Simulation summary

prereaction adduct in the vapor-phase silylation Ni(CH2CHCH2)2 + Si2H6 → Ni(CH2CHCH2)(SiH3) + SiH3CH2CHCH2, calculated as a singlet by ωB97X-D3(BJ) => Ni-C distance (bond that the reaction breaks) 2.01 Å, Ni-C Mayer bond order (bond that the reaction breaks) 1.65, Si-Si distance (bond that the reaction breaks) 2.85 Å, Si-Si Mayer bond order (bond that the reaction breaks) 0.24, Ni-Si distance (bond that the reaction forms) 2.23 Å, Ni-Si Mayer bond order (bond that the reaction forms) 0.68
gas-phase formation of Ni(CH2CHCH2)(CH3O) and CH3CHCH2 from Ni(CH2CHCH2)2 and CH3OH by protonolysis by ωB97X-D3(BJ) => Ni-C distance (reacting bond in the first reactant) 1.97 Å, Ni-C Mayer bond order (reacting bond in the first reactant) 1.75, Hirshfeld charge on the Ni in the first reactant 0.10 e, H-O distance (reacting bond in the second reactant) 0.96 Å, H-O Mayer bond order (reacting bond in the second reactant) 0.98
gaseous Ni(CO)2⁺, doublet, cation of: dicarbonylnickel by ωB97X-D3(BJ) => Ni-C distance (center to ligand) 1.942 Å, C-Ni-C angle 180 degrees
gas-phase protolysis Ni(CH2CHCH2)Cp + CH3OH → Ni(CH3O)Cp + CH3CHCH2 by ωB97X-D3(BJ) => Ni-C distance (reacting bond in the first reactant) 1.94 Å, Ni-C Mayer bond order (reacting bond in the first reactant) 1.96, Hirshfeld charge on the Ni in the first reactant 0.10 e, H-O distance (reacting bond in the second reactant) 0.96 Å, H-O Mayer bond order (reacting bond in the second reactant) 0.98
product complex of the gas-phase silylation NiCp2 + SiH4 → Ni(SiH3)Cp + CpH, triplet multiplicity by ωB97X-D3(BJ) => Ni-C distance (bond that the reaction breaks) 2.52 Å, Ni-C Mayer bond order (bond that the reaction breaks) 0.40, H-Si distance (bond that the reaction breaks) 2.74 Å, H-Si Mayer bond order (bond that the reaction breaks) 0.00, Ni-Si distance (bond that the reaction forms) 2.34 Å, Ni-Si Mayer bond order (bond that the reaction forms) 0.89
transition state of the gas-phase protolysis NiCp2 + N2H4 → Ni(NH2NH)Cp + CpH, singlet-state reaction by ωB97X-D3(BJ) => Ni-C distance (breaking bond) 2.17 Å, Ni-C Mayer bond order (breaking bond) 0.88, H-N distance (breaking bond) 1.50 Å, H-N Mayer bond order (breaking bond) 0.24, Ni-N distance (forming bond) 1.86 Å, Ni-N Mayer bond order (forming bond) 0.85